DFT results

## tetragonal Pd2CoIn in P4/mmm
MS1 results
net spin moment: 0.48 μB/atom